Calculated properties

Compound & Space group & System & Functional & Remark & Work function [eV] \\
\hline
monoclinic Ca3 Ga2 Pt4 & C2/m & (010) face, film 4.2 angstroms in thickness & WC & - & 3.21 \\
monoclinic Mg1 P1 Pd3 & P2$_{1}$/m & (010) face, film 5.9 angstroms in thickness & PBEsol & - & 4.32 \\
monoclinic Bi1 Ir1 P1 & P2$_{1}$/c & (010) face, film 9.4 angstroms in thickness & HSE06 & doubtful & 4.64 \\
Co2 Ga2 Sr1 & - & (100)-oriented film, about 10 Å thick, with tin in place of the outermost gallium & BEEF-vdW & - & 3.73 \\
Hf2 In5 & - & (100)-oriented film, about 10 Å thick, with zinc in place of the outermost indium & HSE12 & - & 3.88 \\
Al2 Ge1 Mn1 & - & (001)-oriented film, about 8 Å thick, orientation given in the ordered crystal's axes, with thallium in place of the outermost aluminum & LDA & - & 4.10 \\
Ti2Ta & - & (10-11) film, about 9 Å thick, with Hf for the outermost Ti & PBEsol & - & 4.50 \\
rhombohedral Al1 Co2 Ni1 & R3m & (11-20) face, film 3.8 angstroms in thickness & PBEsol & - & 4.36 \\
Ru2 Si2 Yb1 & - & (100)-oriented film, about 8 Å thick, with gold in place of the outermost ruthenium & TM & - & 4.28 \\
tetragonal Cu1 Hf3 & P4/mmm & (110) face, film 11.0 angstroms in thickness & r2SCAN+rVV10 & - & 4.11 \\
monoclinic Nb2 Ni1 S6 & C2/m & nanosheet, 1 monolayer & rVV10 & - & 5.79 \\
rhombohedral Al4 Pt2 Ti1 & R-3m & (11-20) face, film 10.7 angstroms in thickness & HSE12s & doubtful & 4.61 \\